First-principles data

Within DFT (PBE), Cs substituting for Rb in RbNaH2O2 in Pm (1 in 6) is found to have a lattice constant a of 4.357 Å, a lattice constant b of 4.148 Å, a lattice constant c of 6.216 Å, a mean distance from the doped site to its 15 nearest neighbours of 3.274 Å and a change in volume per atom of 2.479 %.
AlMg₄Sb in R-3m, no. 166 was studied in DFT (PBEsol), where its lattice constant a equals 4.680 Å and its lattice constant c equals 23.72 Å.
Within DFT (PBEsol), Sn replacing P (SnP) (site 4 of 6) in Al₂GaIn₃P₆ in P3m1, no. 156 (16.7% Sn) is found to have a lattice constant a of 4.005 Å, a lattice constant c of 20.60 Å, a mean distance from the doped site to its 4 nearest neighbours of 2.797 Å and a change in volume per atom of 4.540 %.
Within DFT (PBE), ScLiSn in F-43m is found to have a lattice constant a of 6.328 Å.
hcp Al in P63/mmc was studied in DFT (PBEsol), where its lattice constant a equals 2.841 Å and its lattice constant c equals 4.671 Å.
Within DFT (LDA), Zn₅CdO₆ in P3m1, no. 156 is found to have a lattice constant a of 3.223 Å and a lattice constant c of 15.92 Å.
Within DFT (PBEsol), anatase TiO2 in I41/amd is found to have a lattice constant a of 3.773 Å and a lattice constant c of 9.564 Å. As measured, it has a = 3.8, c = 9.5 Å (anatase).
GaInSeTe in R3m, no. 160 was studied in PBE+D3(BJ), where its lattice constant a equals 4.049 Å, its lattice constant c equals 24.83 Å, its density equals 5.528 g/cm³, its mean distance to the nearest neighbour equals 2.638 Å and its mean spacing of the layers equals 8.277 Å.